## orthorhombic Zr3B4 (Immm, no. 71)
SevenNet-0 (machine-learned potential) results
lowest optical phonon frequency at Γ (imaginary shown as negative): 119.2 cm-1

## HfNb2Sn (P21/m)
GGA-PBEsol results
density of states within about 0.2 eV of the Fermi energy: 0.847 states/eV per atom

## TaNiTe2 (Pmna)
r2SCAN+D3(BJ) results
lattice parameter a: 7.889 angstrom
lattice constant b: 7.308 angstrom
c-axis length: 6.230 angstrom
ρ_calc: 9.151 g cm⁻³
mean distance to the closest neighbouring atom: 2.558 angstrom
average interlayer distance d: 7.308 angstrom

## rhombohedral Mn3CrS6 (R-3, no. 148)
HSE results
density of states within about 0.4 eV of the Fermi energy: 0.274 states/eV per atom
spin polarization ratio near the Fermi energy: 94.63 %
maximum spin magnetic moment on a single atom: 3.852 μB

## orthorhombic ordered Ta0.5Nb0.5Mo(100) surface (Cmm2, no. 35), 9.5 Å slab
GGA-PBEsol results
WF: 3.89 eV

## monoclinic SnSbTe3 (P21/m, no. 11), isolated sheet, 2-layer
GGA-PBEsol results
WF: 4.89 eV

## romarchite (SnO), Hf-on-Sn substitution (Hf_Sn), 1 out of 16
optB88-vdW results
density of states within about 0.4 eV of the Fermi energy: 0.117 states/eV per atom

## cubic Co4VHf (F-43m, no. 216), Sc-on-Hf substitution (Sc_Hf), 1 out of 4
HSE results
remark: doubtful: it includes the strain energy of another functional's geometry
ΔE_sub: 0.65 eV

## orthorhombic Ga2AuPt (Pmc21, no. 26)
r2SCAN+SOC results
density of states within about 0.2 eV of the Fermi energy: 0.259 states/eV per atom

## TaFe4Al3 (P4/mmm), neutral Ta-on-Al antisite (next to 5 Al, 8 Fe and 1 Ta), 32-atom cell
GGA-PBEsol results
density of states within about 0.4 eV of the Fermi energy: 0.710 states/eV per atom
spin polarization ratio near the Fermi energy: -38.69 %
total magnetic moment per cell: 4.046 μB
maximum spin magnetic moment on a single atom: 0.735 μB

## PtVSe3Te, isolated sheet
r²SCAN results
remark: doubtful
WF: 5.28 eV

## NbV2Ir5 (Amm2)
PET-OMat-S (machine-learned potential) results
formation enthalpy: -0.50 eV/atom